Calculated properties

r2SCAN run on BaGa₄O₇ in C2/c finished: Ga–O nearest-neighbor distance = 1.80 Å, Ba–O nearest-neighbor distance = 2.68 Å
r2SCAN+rVV10 run on Ba2NCl in R-3m finished: Ba–N nearest-neighbor distance = 2.78 Å, Ba–Cl nearest-neighbor distance = 3.30 Å
r2SCAN+U run on Sr₂MoO₄ in Pbca finished: Mo–O nearest-neighbor distance = 1.98 Å, Sr–O nearest-neighbor distance = 2.43 Å
r2SCAN+rVV10 run on ZnIn₄P₄S in R3m finished: Zn–P nearest-neighbor distance = 2.31 Å, Zn–S nearest-neighbor distance = 2.49 Å, In–S nearest-neighbor distance = 2.51 Å, In–P nearest-neighbor distance = 2.52 Å